Computed values

BaPbZr$_{2}$O$_{6}$ in Amm2, orthorhombic, (001) plane strained biaxially by +4.5% by GGA-PBEsol → largest Zr–ligand distance in the first coordination shell 2.185 Å, strain along the (001) plane normal -3.325 %
ordered Zr$_{0.5}$Ti$_{0.5}$Si in Pmn2$_{1}$, orthorhombic, (001) plane strained biaxially by -2.4% by GGA-PBE → largest Zr–ligand distance in the first coordination shell 2.923 Å, strain along the (001) plane normal 1.284 %
Pb$_{3}$ZrTi$_{2}$O$_{9}$ in Pmm2, orthorhombic, (010) plane strained biaxially by -3% by GGA-PBEsol → largest Zr–ligand distance in the first coordination shell 2.199 Å, strain along the (010) plane normal 2.179 %
HfZr$_{5}$N$_{6}$ in P2/m, monoclinic, (001) plane strained biaxially by -1.2% by GGA-PBEsol → largest Zr–ligand distance in the first coordination shell 2.290 Å, strain along the (001) plane normal 0.973 %
SrPbZrTiO$_{6}$ in Pmm2, orthorhombic by GGA-PBE → largest Zr–ligand distance in the first coordination shell 2.277 Å
ZrTi3Si4 in P21/m, +1.5% uniaxial strain along [010] by r²SCAN → largest Zr–ligand distance in the first coordination shell 2.839 Å, mean transverse normal strain -0.423 %
ZrTi$_{5}$N$_{6}$ in C2/m, monoclinic, -1.2% strain applied along the [010] axis by GGA-PBEsol → largest Zr–ligand distance in the first coordination shell 2.194 Å, mean transverse normal strain 0.294 %
ordered Hf$_{0.25}$Zr$_{0.75}$O$_{2}$ in Amm2, orthorhombic, (001) plane strained biaxially by -2% by GGA-PBE → largest Zr–ligand distance in the first coordination shell 2.057 Å, strain along the (001) plane normal 0.977 %
MgPbZr$_{2}$S$_{6}$ in Pmm2, orthorhombic by GGA-PBEsol → largest Zr–ligand distance in the first coordination shell 2.691 Å
Zr$_{2}$SiGeO$_{8}$ in Pmmm, orthorhombic, (010) plane strained biaxially by -1% by GGA-PBEsol → largest Zr–ligand distance in the first coordination shell 2.085 Å, strain along the (010) plane normal 0.331 %
ordered ZrBr$_{1.5}$Cl$_{2.5}$ in P1, triclinic, (001) plane strained biaxially by -2% by PBE+D3(BJ) → largest Zr–ligand distance in the first coordination shell 2.821 Å, strain along the (001) plane normal 1.853 %
ordered Zr$_{0.5}$Ti$_{0.5}$O$_{2}$ in Pmn2$_{1}$, orthorhombic, +2% strain applied along the [100] axis by GGA-PBE → largest Zr–ligand distance in the first coordination shell 2.096 Å, mean transverse normal strain -0.660 %
Zr$_{2}$Ni$_{2}$ZnGe in Amm2, orthorhombic, +2% strain applied along the [010] axis by GGA-PBE → largest Zr–ligand distance in the first coordination shell 3.357 Å, mean transverse normal strain -0.516 %
Zr$_{4}$Cu$_{4}$HgGe in Cmmm, orthorhombic, (010) plane strained biaxially by +1% by GGA-PBEsol → largest Zr–ligand distance in the first coordination shell 3.232 Å, strain along the (010) plane normal -0.884 %
Hf$_{3}$Zr$_{2}$C$_{2}$N$_{3}$ in Cm, monoclinic, (100) plane strained biaxially by -1.5% by GGA-PBE → largest Zr–ligand distance in the first coordination shell 2.342 Å, strain along the (100) plane normal 0.879 %
ordered Hf$_{0.5}$Zr$_{0.5}$O$_{2}$ in P2$_{1}$/c, monoclinic, (001) plane strained biaxially by +1.5% by GGA-PBEsol → largest Zr–ligand distance in the first coordination shell 2.117 Å, strain along the (001) plane normal -1.224 %
ZrPt$_{3}$Se$_{8}$ in P2/m, monoclinic, (001) plane strained biaxially by +0.8% by PBE+D3(BJ) → largest Zr–ligand distance in the first coordination shell 2.698 Å, strain along the (001) plane normal -1.149 %
HfZrTi2O8 in C222, +1.6% uniaxial strain along [001] by GGA-PBEsol → largest Zr–ligand distance in the first coordination shell 2.155 Å, mean transverse normal strain -0.663 %
Zr3S4 in Cmmm by GGA-PBE → largest Zr–ligand distance in the first coordination shell 2.667 Å
ZrPtSe$_{4}$ in P2/m, monoclinic, +3% strain applied along the [100] axis by PBE+D3(BJ) → largest Zr–ligand distance in the first coordination shell 2.687 Å, mean transverse normal strain -0.443 %
Hf3ZrO8 in Pmm2, +1.5% biaxial strain in the (100) plane by GGA-PBEsol → largest Zr–ligand distance in the first coordination shell 2.083 Å, strain along the (100) plane normal -1.149 %
m-ZrO$_{2}$, +1% strain applied along the [001] axis by GGA-PBEsol → largest Zr–ligand distance in the first coordination shell 2.263 Å, mean transverse normal strain -0.218 %
ZrTi2PtSi4 in Pm, +3% uniaxial strain along [010] by GGA-PBE → largest Zr–ligand distance in the first coordination shell 2.720 Å, mean transverse normal strain -1.212 %
Zr$_{5}$CN$_{4}$ in C2/m, monoclinic, (100) plane strained biaxially by +1.6% by r²SCAN → largest Zr–ligand distance in the first coordination shell 2.371 Å, strain along the (100) plane normal -0.991 %
HfZrTi$_{2}$Mo$_{2}$N$_{6}$ in Pm, monoclinic, (001) plane strained biaxially by +1% by r²SCAN → largest Zr–ligand distance in the first coordination shell 2.260 Å, strain along the (001) plane normal -0.855 %
ZrGeO4 in Cmmm, at 1.5 GPa by GGA-PBEsol → largest Zr–ligand distance in the first coordination shell 2.107 Å, relative change in volume ΔV/V$_{0}$ -0.676 %
ZrPtS$_{4}$ in P2/m, monoclinic, (100) plane strained biaxially by +1.6% by PBE+D3(BJ) → largest Zr–ligand distance in the first coordination shell 2.567 Å, strain along the (100) plane normal -1.363 %
Ba2ZrTiSe6 in Pmm2, at 6 GPa by GGA-PBE → largest Zr–ligand distance in the first coordination shell 2.603 Å, relative change in volume ΔV/V$_{0}$ -8.625 %
ZrCl$_{4}$ in P2/c, monoclinic, -1.2% strain applied along the [100] axis by PBE+D3(BJ) → largest Zr–ligand distance in the first coordination shell 2.680 Å, mean transverse normal strain 0.351 %
HfZr$_{2}$TiO$_{8}$ in Cmmm, orthorhombic by GGA-PBE → largest Zr–ligand distance in the first coordination shell 2.127 Å
monoclinic ZrMo$_{2}$O$_{8}$ in C2/c, monoclinic, +1% strain applied along the [100] axis by GGA-PBE → largest Zr–ligand distance in the first coordination shell 2.368 Å, mean transverse normal strain -0.492 %
ZrSn3S6Te2 in Cm, +2.4% biaxial strain in the (001) plane by GGA-PBE → largest Zr–ligand distance in the first coordination shell 2.594 Å, strain along the (001) plane normal -0.926 %